formula  case  theory  remark  result
single gas-phase pair of neutral Si and Ni atoms  energies in the center-of-mass system, collision at zero impact parameter, lowest state found  scalar-relativistic ωB97M-V  not checked against measurements  classical turning point at 1000 eV 0.4572 Å; classical turning point at 3000 eV 0.3039 Å
perovskite-phase SrTiO3 with In occupying 1 of the Ti sites and F occupying 1 of the O sites in 8 formula units  most favorable arrangement found, P1 symmetry, no external stress  r2SCAN+rVV10  not checked against measurements  maximum oxygen offset with respect to its site in the ideal structure 0.44 Å; maximum fluorine offset with respect to its site in the ideal structure 0.44 Å
OH-terminated amorphous TiO2 (4.1 OH nm⁻²)  reaction O-H* + Ru(EtCp)2 → O-Ru(EtCp)* + EtCpH (Ru(EtCp)2 = bis(ethylcyclopentadienyl)ruthenium) at a full inhibitor layer of butylphosphonic acid (bound by BuPO3H2 + OH* → PC4H10O3* + H2O; 3.4 per nm²), 1.46 nm² surface unit cell, gas-phase pressure of 10 Pa  transition-state theory on HSE06-D3(BJ)//r2SCAN+rVV10  not checked against measurements; from a constrained structure, not a true saddle; its electronic state is in doubt; one patch of a glass that a learned potential made; with estimated vibrations  log10(k/s⁻¹) from the adsorbed state at 250 °C -71.9
a-InGaZnO4 (low density, 5.24 g/cc)  O atom (neighbours Zn at 1.91 Å (which has 3 O), Ga at 1.91 Å (3 O), Zn at 1.92 Å (4 O), Zn at 2.11 Å (4 O); 2.74 Å from the defect) at an O vacancy (charge 0; the missing O was bonded to 1 In, 1 Ga and 1 Zn; nearest metals In at 1.4 Å, Ga at 1.4 Å, Zn at 2.6 Å, Zn at 3.4 Å and Zn at 3.5 Å)  r2SCAN ΔSCF  not checked against measurements; a learned potential made the glass  O 1s core-level shift (CLS) from the mean O binding energy in the pristine film 0.39 eV
surface-hydroxylated m-HfO2(-111) (2.3 OH_t and 2.3 OH_br per nm²)  surface Hf atom (bonded to 6 O and H; 1.6 Å below the adsorbate-free surface's top heavy atom) beside the adsorbed product of the step O-Hf(NMe2)3* → O-HfH(NMe2)2* + MeN=CH2 (earlier: Hf(NMe2)4 binds at O-H and loses NMe2 as HNMe2), adsorption density 0.76 nm⁻²  r2SCAN on r2SCAN+rVV10 geometries  the product may have lower forms  ground-state partial charge on Hf from Bader analysis 2.61 e; q_Bader(Hf) with the core hole (hole charge included) 2.73 e
hydroxylated α-Al2O3(0001) termination with 15.3 μ-OH/nm²  C atom (in C4H10Al; bonded to 2 H, C and Al; one of 2 alike) of the adsorbed product of the step O-H* + AlEt3 → O-AlEt2* + C2H6, adsorption density 0.73 nm⁻²  PBEsol ΔSCF on r2SCAN+rVV10 geometries  its lab check passed, but had no case like this; the product may have lower forms  C 1s binding energy (referenced to the vacuum level of the adsorbate-free surface, calibrated to one measured line) 287.74 eV
gas-phase dissociative ionization e⁻ + W(O)Me → WO⁺ + CH3 + 2 e⁻  -  CCSD(T)//ωB97X-D3(BJ)  not checked against measurements  thermodynamic threshold energy at 0 K 10.49 eV
gas-phase reaction Fe(iPr-fmd)3 → Fe(iPr-fmd)2 + iPr-fmd  iPr-fmd: N,N'-diisopropylformamidinato  PBE0-D3(BJ)  not checked against measurements; a ground state's spin is unsure  bond dissociation enthalpy, ΔH_298 178.5 kJ mol⁻¹; reaction entropy change at 298 K, 1 bar 246 J/(mol K)